gadolinium copper oxide Gd3CuO6 (space group P-1), temperature: 300 by HSE06 → share of the heat-carrying phonons' scattering that is by four-phonon collisions at 300 K by the Boltzmann equation in HSE06 14.3 %, free path beyond which half of the heat is carried at 300 K by the Boltzmann equation in HSE06 23.3 nm
magnesium vanadium oxide Mg4VO5 (space group R-3m), temperature: 300 by HSE06 → share of the heat-carrying phonons' scattering that is by four-phonon collisions at 300 K by the Boltzmann equation in HSE06 11.2 %, free path beyond which half of the heat is carried at 300 K by the Boltzmann equation in HSE06 22.0 nm
calcium vanadium oxide Ca2V3O8 (space group C2/m), temperature: 300 by HSE06 → share of the heat-carrying phonons' scattering that is by four-phonon collisions at 300 K by the Boltzmann equation in HSE06 5.6 %, free path beyond which half of the heat is carried at 300 K by the Boltzmann equation in HSE06 26.7 nm
gadolinium rhodium telluride GdRhTe (space group F-43m), temperature: 300 by HSE06 → share of the heat-carrying phonons' scattering that is by four-phonon collisions at 300 K by the Boltzmann equation in HSE06 13.6 %, free path beyond which half of the heat is carried at 300 K by the Boltzmann equation in HSE06 24.6 nm
NiAg2Sr2O2Se2 (space group I4/mmm), temperature: 300 by HSE06 → share of the heat-carrying phonons' scattering that is by four-phonon collisions at 300 K by the Boltzmann equation in HSE06 22.3 %, free path beyond which half of the heat is carried at 300 K by the Boltzmann equation in HSE06 1.9 nm
α-tin(II) oxide, temperature: 300 by HSE06+D3 → share of the heat-carrying phonons' scattering that is by four-phonon collisions at 300 K by the Boltzmann equation in HSE06 4.9 %, free path beyond which half of the heat is carried at 300 K by the Boltzmann equation in HSE06 28.6 nm
ordered PbZr0.25Ti0.75O3 (space group I4mm), temperature: 300 by HSE06 → share of the heat-carrying phonons' scattering that is by four-phonon collisions at 300 K by the Boltzmann equation in HSE06 22.0 %, free path beyond which half of the heat is carried at 300 K by the Boltzmann equation in HSE06 13.3 nm
copper magnesium iron oxide Cu3MgFe2O8 (space group C2/m), temperature: 300 by HSE06 → share of the heat-carrying phonons' scattering that is by four-phonon collisions at 300 K by the Boltzmann equation in HSE06 3.2 %, free path beyond which half of the heat is carried at 300 K by the Boltzmann equation in HSE06 123.0 nm, rise in the lattice thermal conductivity in HSE06 at 300 K with one isotope of each element 1.14 %
ordered Cd0.5Zn0.5SnAs2 (space group I-4), temperature: 300 by HSE06 → share of the heat-carrying phonons' scattering that is by four-phonon collisions at 300 K by the Boltzmann equation in HSE06 11.6 %, free path beyond which half of the heat is carried at 300 K by the Boltzmann equation in HSE06 304.0 nm